PrH3 [C2/m] / DFT-r2SCAN / incompressibility 80 GPa
monoclinic Cs2NiFeO4 [No. 4] / r²SCAN+U / incompressibility 57 GPa